Computed values

monoclinic ZrO2 (P21/c), La on Zr's site next to Ti on Zr's site, charge -2, spin 1/2, about C1 symmetry, nucleus: O with 1 Ti at 2.02 Å and 2 Zr at 2.02 to 2.14 Å, 2.02 Å from the atom with the most spin by DFT-HSE06 -> Fermi contact hyperfine coupling a_iso of ¹⁷O 2.41 MHz, ¹⁷O dipolar hyperfine coupling T (A∥ = a_iso + 2T) -1.70 MHz, ¹⁷O quadrupolar coupling constant CQ -0.56 MHz, quadrupole asymmetry parameter 0.86, Voronoi spin population of the atom 0.010 electrons, p-projected spin magnetization within the atom's PAW sphere -0.003 electrons
α-Al2O3 (#167), C replacing O next to interstitial Cu, charge 0, spin 1/2, about C1 symmetry, nucleus: O with 4 Al at 1.88 to 2.12 Å and 1 Cu at 2.06 Å, 2.06 Å from the atom with the most spin by PBEsol on HSE06 geometries -> Fermi contact hyperfine coupling a_iso of ¹⁷O -33.8 MHz, ¹⁷O dipolar hyperfine coupling T (A∥ = a_iso + 2T) -8.36 MHz, ¹⁷O quadrupolar coupling constant CQ 1.38 MHz, Voronoi spin population of the atom 0.048 electrons
m-HfO2, Y replacing Hf next to interstitial H, charge +1, spin 1/2, about C1 symmetry, nucleus: O with 3 Hf at 2.05 to 2.14 Å, 2.68 Å from the atom with the most spin by DD-PBE0 on HSE06 geometries -> Fermi contact hyperfine coupling a_iso of ¹⁷O -1.92 MHz, ¹⁷O dipolar hyperfine coupling T (A∥ = a_iso + 2T) -4.41 MHz, ¹⁷O quadrupolar coupling constant CQ -0.53 MHz, Voronoi spin population of the atom 0.023 electrons
HfZrO4 (Pc), C on O's site next to Ta on Hf's site, polar orthorhombic phase, Hf and Zr in alternate (001) planes, charge 0, spin 1/2, on the O site with 2 Hf and 1 Zr at a mean 2.11 Å, about C1 symmetry, nucleus: O with 2 Zr at 2.03 to 2.15 Å and 1 Hf at 2.12 Å, 2.91 Å from the atom with the most spin by DFT-HSE06 (remark: this charge is never the stable one) -> Fermi contact hyperfine coupling a_iso of ¹⁷O -9.23 MHz, ¹⁷O dipolar hyperfine coupling T (A∥ = a_iso + 2T) -3.19 MHz, ¹⁷O quadrupolar coupling constant CQ 1.60 MHz, quadrupole asymmetry parameter 0.83, Voronoi spin population of the atom 0.020 electrons, spin-up minus spin-down s occupation in the atom's PAW sphere 0.001 electrons
rock-salt MgO, Os replacing Mg, charge +3, spin 3/2, about Oh symmetry, nucleus: O with 1 Os at 1.96 Å and 5 Mg at 2.17 to 2.33 Å, 1.96 Å from the atom with the most spin, mean of 6 alike by DD-PBE0 on HSE06 geometries -> Fermi contact hyperfine coupling a_iso of ¹⁷O -4.01 MHz, ¹⁷O dipolar hyperfine coupling T (A∥ = a_iso + 2T) 4.28 MHz, ¹⁷O quadrupolar coupling constant CQ -4.15 MHz, Voronoi spin population of the atom 0.134 electrons
α-quartz SiO2 (P3221), Sn on Si's site next to interstitial Li, charge 0, spin 1/2, about C1 symmetry, nucleus: O with 1 Si at 1.59 Å and 1 Sn at 1.97 Å, 1.97 Å from the atom with the most spin by DD-PBE0 on HSE06 geometries -> Fermi contact hyperfine coupling a_iso of ¹⁷O -120 MHz, ¹⁷O dipolar hyperfine coupling T (A∥ = a_iso + 2T) -22.2 MHz, ¹⁷O quadrupolar coupling constant CQ -4.47 MHz, Voronoi spin population of the atom 0.135 electrons
beta-Ga2O3, Al replacing Ga next to Mg replacing Ga, charge 0, spin 1/2, on the Ga site with 6 O at a mean 2.00 Å and the Ga site with 6 O at a mean 2.00 Å, about C1 symmetry, nucleus: O with 3 Ga at 1.84 to 1.96 Å, 3.05 Å from the atom with the most spin by PBEsol on HSE06 geometries -> Fermi contact hyperfine coupling a_iso of ¹⁷O -3.69 MHz, ¹⁷O dipolar hyperfine coupling T (A∥ = a_iso + 2T) -7.07 MHz, ¹⁷O quadrupolar coupling constant CQ 4.24 MHz, Voronoi spin population of the atom 0.044 electrons
sinoite (N2OSi2), Cr replacing Si, charge +1, spin 1/2, about C1 symmetry, nucleus: O with 1 Si at 1.65 Å and 1 Cr at 1.70 Å, 1.7 Å from the atom with the most spin by PBEsol on HSE06 geometries -> Fermi contact hyperfine coupling a_iso of ¹⁷O 2.27 MHz, ¹⁷O dipolar hyperfine coupling T (A∥ = a_iso + 2T) -5.57 MHz, ¹⁷O quadrupolar coupling constant CQ -3.61 MHz, Voronoi spin population of the atom 0.021 electrons